Computed values

regular Ga-O bond near the interface of amorphous SiO2 on β-Ga2O3(-201), 0.0 Å into the β-Ga2O3 from interface 1, total charge 0, reaction: Ga-O + H2 → Ga-H + H-O; r²SCAN + transition-state theory with a kT/h prefactor (remark: one path at one site in one model; the bonds that change differ from those named; not checked against measurements); log10 k_r (s⁻¹, ZPE-corrected, T = 125 °C) 1.6; log10 k_r (s⁻¹, ZPE-corrected, T = 400 °C) 6.4
an O vacancy near the interface of amorphous HfO2 on amorphous In3GaZn2O8, 0.5 Å into the amorphous In3GaZn2O8 from interface 1, total charge +1, reaction: H in the O vacancy → the vacancy + H on a nearby anion; HSE06 + transition-state theory with a kT/h prefactor (remark: one path at one site in one model; the products have a lower arrangement; not checked against measurements); log10 k_r (s⁻¹, ZPE-corrected, T = 125 °C) -1.7; log10 k_r (s⁻¹, ZPE-corrected, T = 400 °C) 4.5
an O vacancy near the interface of amorphous Al2O3 on bixbyite In2O3(001), 1.2 Å into the amorphous Al2O3 from interface 1, total charge +2, reaction: H in the O vacancy + H on a nearby anion → the vacancy + H2; r²SCAN + transition-state theory with a kT/h prefactor (remark: one path at one site in one model; not checked against measurements); log10 k_r (s⁻¹, ZPE-corrected, T = 125 °C) 8.5; log10 k_r (s⁻¹, ZPE-corrected, T = 400 °C) 10.5
near-interface V_N, Si3N4 on the polar faces of GaN, 1.4 Å into the GaN from interface 1, the Ga face, (0001), of GaN against Si3N4, total charge +1, reaction: the N vacancy + H2 → 2 H on its cations; HISS + transition-state theory with a kT/h prefactor (remark: one path at one site in one model; not checked against measurements); log10 k_r (s⁻¹, ZPE-corrected, T = 125 °C) -15.3; log10 k_r (s⁻¹, ZPE-corrected, T = 400 °C) -3.5
V_O near the a-HfO2/a-In2O3 interface, 2.6 Å into the amorphous In2O3 from interface 2, total charge 0, reaction: the O vacancy + H2 → 2 H on its cations; r²SCAN + transition-state theory with a kT/h prefactor (remark: one path at one site in one model; may include a change elsewhere in the stack; not checked against measurements); log10 k_r (s⁻¹, ZPE-corrected, T = 125 °C) -0.4; log10 k_r (s⁻¹, ZPE-corrected, T = 400 °C) 5.3
oxygen vacancy near the HfSiO4/Si(001) interface, 0.4 Å into the amorphous HfSiO4 from interface 1, the upper (001) face of Si against HfSiO4, total charge +1, reaction: H in the O vacancy → the vacancy + H on a nearby anion; HSE06 + transition-state theory with a kT/h prefactor (remark: one path at one site in one model; the products have a lower arrangement; not checked against measurements); log10 k_r (s⁻¹, ZPE-corrected, T = 125 °C) 9.5; log10 k_r (s⁻¹, ZPE-corrected, T = 400 °C) 11.1
V_O near the a-Al2O3/a-InGaZn4O7 interface, 0.7 Å into the amorphous Al2O3 from interface 1, total charge +1, reaction: H in the O vacancy → the vacancy + H on a nearby anion; HISS + transition-state theory with a kT/h prefactor (remark: one path at one site in one model; the products have a lower arrangement; not checked against measurements); log10 k_r (s⁻¹, ZPE-corrected, T = 125 °C) 3.5; log10 k_r (s⁻¹, ZPE-corrected, T = 400 °C) 7.6
dangling bond of O3≡Si• type near the SiO2/Si0.75Ge0.25(001) interface (Si0.75Ge0.25 strained to Si), 3.6 Å into the amorphous SiO2 from interface 2, total charge 0, reaction: Si-H + H2O → Si-OH + H2; RPBE + transition-state theory with a kT/h prefactor (remark: one path at one site in one model; the products have a lower arrangement; not checked against measurements); log10 k_r (s⁻¹, ZPE-corrected, T = 125 °C) -10.1; log10 k_r (s⁻¹, ZPE-corrected, T = 400 °C) -0.5
Si2N• center near the Si3N4/Si(001) interface, 4.3 Å into the amorphous Si3N4 from interface 2, total charge 0, reaction: N• + H2 → N-H + H; r²SCAN+rVV10 + transition-state theory with a kT/h prefactor (remark: one path at one site in one model; not checked against measurements); log10 k_r (s⁻¹, ZPE-corrected, T = 125 °C) 7.4; log10 k_r (s⁻¹, ZPE-corrected, T = 400 °C) 9.9
Si dangling bond with mixed back-bonding (two C, one N) near nitrided-SiO2-covered 4H-SiC(11-20), 0.6 Å into the 4H-SiC from interface 1, total charge 0, reaction: Si• + HF → Si-F + H; r²SCAN+rVV10 + transition-state theory with a kT/h prefactor (remark: one path at one site in one model; the products have a lower arrangement; not checked against measurements); log10 k_r (s⁻¹, ZPE-corrected, T = 125 °C) -1.3; log10 k_r (s⁻¹, ZPE-corrected, T = 400 °C) 4.7
V_O near the a-HfO2/a-SiO2 interface, 1.2 Å into the amorphous HfO2 from interface 1, total charge 0, reaction: the O vacancy + H2 → 2 H on its cations; r²SCAN+rVV10 + transition-state theory with a kT/h prefactor (remark: one path at one site in one model; the H2 is bound to the site; not checked against measurements); log10 k_r (s⁻¹, ZPE-corrected, T = 125 °C) -9.9; log10 k_r (s⁻¹, ZPE-corrected, T = 400 °C) -0.4
Si dangling bond back-bonded to two Si and one O near the SiO2/Si(001) interface, 1.2 Å into the Si from interface 1, total charge 0, reaction: Si-H + HF → Si-F + H2; RPBE + transition-state theory with a kT/h prefactor (remark: one path at one site in one model; not checked against measurements); log10 k_r (s⁻¹, ZPE-corrected, T = 125 °C) -19.2; log10 k_r (s⁻¹, ZPE-corrected, T = 400 °C) -5.9
ordinary oxygen site in the vicinity of the interface of amorphous Al2O3 on amorphous In3GaZn2O8, 0.6 Å into the amorphous In3GaZn2O8 from interface 2, total charge +1, reaction: O-H → H on another O, sought towards the channel's middle; r²SCAN + transition-state theory with a kT/h prefactor (remark: one path at one site in one model; not checked against measurements); log10 k_r (s⁻¹, ZPE-corrected, T = 125 °C) 7.5; log10 k_r (s⁻¹, ZPE-corrected, T = 400 °C) 9.9
•Ga≡N3 defect near the interface of SiO2 on polar-face GaN, 0.7 Å into the GaN from interface 1, the Ga face, (0001), of GaN against SiO2, total charge 0, reaction: Ga• + H2 → Ga-H + H; r²SCAN + transition-state theory with a kT/h prefactor (remark: one path at one site in one model; the released atom ends up bonded, not free; not checked against measurements); log10 k_r (s⁻¹, ZPE-corrected, T = 125 °C) 6.6; log10 k_r (s⁻¹, ZPE-corrected, T = 400 °C) 9.4
an O vacancy near the interface of amorphous SiO2 on amorphous InGaZnO4, 6.3 Å into the amorphous InGaZnO4 from interface 2, total charge 0, reaction: the O vacancy + H2 → 2 H on its cations; RPBE + transition-state theory with a kT/h prefactor (remark: one path at one site in one model; the products have a lower arrangement; not checked against measurements); log10 k_r (s⁻¹, ZPE-corrected, T = 125 °C) 8.6; log10 k_r (s⁻¹, ZPE-corrected, T = 400 °C) 10.6
a Ga dangling bond (backed by two As and one O) near the interface of Al2O3 on Ga-terminated GaAs(001), 0.8 Å into the GaAs from interface 1, the upper cation-terminated (001) face of GaAs against Al2O3, total charge 0, reaction: Ga-H + HF → Ga-F + H2; r²SCAN+rVV10 + transition-state theory with a kT/h prefactor (remark: one path at one site in one model; the products have a lower arrangement; not checked against measurements); log10 k_r (s⁻¹, ZPE-corrected, T = 125 °C) -5.6; log10 k_r (s⁻¹, ZPE-corrected, T = 400 °C) 2.2
N DB with two Si back bonds near the Si3N4/Al0.25Ga0.75N interfaces on the polar faces, 4.8 Å into the amorphous Si3N4 from interface 2, the N face, (000-1), of Al0.25Ga0.75N against Si3N4, total charge 0, reaction: N• + H2 → N-H + H; r²SCAN + transition-state theory with a kT/h prefactor (remark: one path at one site in one model; not checked against measurements); log10 k_r (s⁻¹, ZPE-corrected, T = 125 °C) 8.5; log10 k_r (s⁻¹, ZPE-corrected, T = 400 °C) 10.5
Ge dangling bond back-bonded to two Ge and one O near the Al2O3/Ge(001) interface, 0.3 Å into the Ge from interface 2, the lower (001) face of Ge against Al2O3, total charge +1, reaction: Ge-H + H on an anion → bare Ge + H2; HSE06 + transition-state theory with a kT/h prefactor (remark: one path at one site in one model; the atom ends bonded to another, not bare; not checked against measurements); log10 k_r (s⁻¹, ZPE-corrected, T = 125 °C) 10.7; log10 k_r (s⁻¹, ZPE-corrected, T = 400 °C) 11.8
near-interface Ge dangling-bond defect backed by one Ge and two Si at SiO2 on relaxed Si0.25Ge0.75(001), 1.4 Å into the Si0.25Ge0.75 from interface 1, total charge +1, reaction: Ge-H + H in a bond of the channel → bare Ge + H2; r²SCAN + transition-state theory with a kT/h prefactor (remark: one path at one site in one model; the same calculation in HSE06 missed its lab check); log10 k_r (s⁻¹, ZPE-corrected, T = 125 °C) 2.5; log10 k_r (s⁻¹, ZPE-corrected, T = 400 °C) 7.0
V_O near the a-Al2O3/a-InGaZnO4 interface, 2.0 Å into the amorphous Al2O3 from interface 1, total charge +1, reaction: H in the O vacancy → the vacancy + H on a nearby anion; HISS + transition-state theory with a kT/h prefactor (remark: one path at one site in one model; the products have a lower arrangement; not checked against measurements); log10 k_r (s⁻¹, ZPE-corrected, T = 125 °C) 1.5; log10 k_r (s⁻¹, ZPE-corrected, T = 400 °C) 6.4
intact Ge–Ge bond close to the GeO2/Ge(001) interface, 1.1 Å into the Ge from interface 1, total charge 0, reaction: Ge-Ge + H2 → Ge-H + H-Ge; HISS + transition-state theory with a kT/h prefactor (remark: one path at one site in one model; not checked against measurements); log10 k_r (s⁻¹, ZPE-corrected, T = 125 °C) -8.9; log10 k_r (s⁻¹, ZPE-corrected, T = 400 °C) 0.3
V_O near the a-Al2O3/a-InGa3Zn2O8 interface, 1.7 Å into the amorphous InGa3Zn2O8 from interface 2, total charge +2, reaction: H in the O vacancy + H on a nearby anion → the vacancy + H2; HISS + transition-state theory with a kT/h prefactor (remark: one path at one site in one model; an end point may not be fully relaxed; may include a change elsewhere in the stack; not checked against measurements); log10 k_r (s⁻¹, ZPE-corrected, T = 125 °C) -0.8; log10 k_r (s⁻¹, ZPE-corrected, T = 400 °C) 5.0
an O vacancy near the interface of Al2O3 on Al0.25Ga0.75N(0001), 0.8 Å into the amorphous Al2O3 from interface 1, the Ga face, (0001), of Al0.25Ga0.75N against Al2O3, total charge 0, reaction: the O vacancy + H2 → 2 H on its cations; HSE06 + transition-state theory with a kT/h prefactor (remark: one path at one site in one model; an end point may not be fully relaxed; more than one step, with one saddle converged; the path dips below its end; the products have a lower arrangement; not checked against measurements); log10 k_r (s⁻¹, ZPE-corrected, T = 125 °C) 2.2; log10 k_r (s⁻¹, ZPE-corrected, T = 400 °C) 6.8
near-interface Ge dangling-bond defect backed by one Ge and two Si at SiO2 on relaxed Si0.5Ge0.5(001), 0.5 Å into the Si0.5Ge0.5 from interface 2, total charge 0, reaction: Ge• + H2 → Ge-H + H; r²SCAN + transition-state theory with a kT/h prefactor (remark: one path at one site in one model; the released atom ends up bonded, not free; the same calculation in HSE06 missed its lab check); log10 k_r (s⁻¹, ZPE-corrected, T = 125 °C) 2.4; log10 k_r (s⁻¹, ZPE-corrected, T = 400 °C) 6.9